Computed values

Mg substituting for Al at the Σ3 (112)[11̄0] symmetric tilt grain boundary in CsCl-type RuAl (1.15 solutes per nm² of boundary) was studied in LAK + Landauer transport (remark: the same calculation in r2SCAN missed its lab check on pure metals' clean boundaries; may not be converged), where its excess specific resistance relative to the clean boundary equals 0.024 fΩ m², its resistance-area product equals 0.721 fΩ m², its mean probability of electron backscattering at the interface equals 49.6 % and its area-normalised Landauer conductance, G/A equals 0.6873 ×10¹⁵ S/m². Within PBEsol + Landauer transport, S-doped Σ5 (210)[001] symmetric tilt grain boundary in fcc Cu (dopant on Cu site, 3.5 dopant atoms/nm²) (remark: the same calculation in r2SCAN missed its lab check on pure metals' clean boundaries) is found to have an excess specific resistance relative to the clean boundary of 0.486 fΩ m², a resistance-area product of 0.626 fΩ m², a mean probability of electron backscattering at the interface of 42.1 % and an area-normalised Landauer conductance, G/A of 0.6720 ×10¹⁵ S/m². Sc at the symmetric Σ3 (111)[11̄0] tilt GB in body-centered cubic Mo (dopant on Mo site, 2.91 dopant atoms/nm²) was studied in PBEsol + Landauer transport (remark: the same calculation in r2SCAN missed its lab check on pure metals' clean boundaries; may not be converged), where its excess specific resistance relative to the clean boundary equals 0.069 fΩ m², its resistance-area product equals 0.841 fΩ m², its mean probability of electron backscattering at the interface equals 51.3 % and its area-normalised Landauer conductance, G/A equals 0.6096 ×10¹⁵ S/m². Within PBEsol + Landauer transport, Cu substituting for Ni at the Σ9 (221)[1-10] symmetric tilt grain boundary in CsCl-type NiAl (4.06 solute atoms per nm²) (remark: the same calculation in r2SCAN missed its lab check on pure metals' clean boundaries; a lower structure may exist; may not be converged) is found to have an excess specific resistance relative to the clean boundary of -0.11 fΩ m², a resistance-area product of 0.953 fΩ m², a mean probability of electron backscattering at the interface of 50.3 % and an area-normalised Landauer conductance, G/A of 0.5282 ×10¹⁵ S/m². Ru replacing Si at a (110) twin boundary in NiSi (MnP-type) (2.94 solutes per nm² of boundary) was studied in PBEsol + Landauer transport (remark: the same calculation in r2SCAN missed its lab check on pure metals' clean boundaries; may not be converged), where its excess specific resistance relative to the clean boundary equals 0.58 fΩ m², its resistance-area product equals 1.73 fΩ m², its mean probability of electron backscattering at the interface equals 51.6 % and its area-normalised Landauer conductance, G/A equals 0.2980 ×10¹⁵ S/m². Al at the (213̄1) twin GB in Ru (hcp) (dopant on Ru site, 3.21 dopant atoms/nm²) was studied in LAK + Landauer transport (remark: the same calculation in r2SCAN missed its lab check on pure metals' clean boundaries; may not be converged), where its excess specific resistance relative to the clean boundary equals 0.189 fΩ m², its resistance-area product equals 0.967 fΩ m², its mean probability of electron backscattering at the interface equals 59.5 % and its area-normalised Landauer conductance, G/A equals 0.6150 ×10¹⁵ S/m². Within PBEsol + spin-orbit coupling + Landauer transport, W at the Σ11 (113)[1-10] symmetric tilt grain boundary in fcc Ir (substituting for Ir, 2.72 solute atoms per nm²) (remark: the same calculation in r2SCAN missed its lab check on pure metals' clean boundaries; may not be converged) is found to have an excess specific resistance relative to the clean boundary of 0.131 fΩ m², a resistance-area product of 0.459 fΩ m², a mean probability of electron backscattering at the interface of 47.1 % and an area-normalised Landauer conductance, G/A of 1.025 ×10¹⁵ S/m². carbon interstitial in an asymmetric Σ27 CSL boundary of fcc rhodium, misorientation angle 35.4°, boundary planes (1 4̄ 1)/(1̄1 4̄ 5) (site ranked 16 of 129 by stability with a machine-learned interatomic potential (1 = most stable), 1.09 solute atoms/nm²) was studied in LAK + Landauer transport (remark: the same calculation in r2SCAN missed its lab check on pure metals' clean boundaries), where its excess specific resistance relative to the clean boundary equals 0.024 fΩ m², its resistance-area product equals 0.456 fΩ m², its average electron reflection coefficient, incident from the (1 4̄ 1) grain equals 52.3 %, its average electron reflection coefficient, incident from the (1̄1 4̄ 5) grain equals 51.8 % and its area-normalised Landauer conductance, G/A equals 1.141 ×10¹⁵ S/m². Within PBEsol + Landauer transport, S substituting for Co at the Σ9 (221)[1-10] symmetric tilt grain boundary in fluorite CoSi2 (0.79 solutes per nm² of boundary) (remark: the same calculation in r2SCAN missed its lab check on pure metals' clean boundaries; the solute hardly binds there; the solute's site lies off the boundary plane; may not be converged) is found to have an excess specific resistance relative to the clean boundary of 0.060 fΩ m², a resistance-area product of 1.96 fΩ m², a mean probability of electron backscattering at the interface of 61.6 % and an area-normalised Landauer conductance, G/A of 0.3147 ×10¹⁵ S/m². Within LAK + Landauer transport, Cl at the asymmetric 35.4° grain boundary (1 -4 1)/(-11 -4 5) (Σ27) in L12 Al3Sc (lowest arrangement found, 1.88 solute atoms per nm²) (remark: the same calculation in r2SCAN missed its lab check on pure metals' clean boundaries; the solute changed the boundary's structure; a lower structure may exist) is found to have an excess specific resistance relative to the clean boundary of 0.33 fΩ m², a resistance-area product of 2.11 fΩ m², an average electron reflection coefficient, incident from the (1 4̄ 1) grain of 55.1 %, an average electron reflection coefficient, incident from the (1̄1 4̄ 5) grain of 54.0 % and an area-normalised Landauer conductance, G/A of 0.2588 ×10¹⁵ S/m².